Calculated properties

| Compound | Symmetry | Method | Spin-spiral wavenumber q (generalised Bloch theorem) [° per nm] |
|---|---|---|---|
| MgMnTi2O6 | R3, no. 146 | LDA+U | 0 |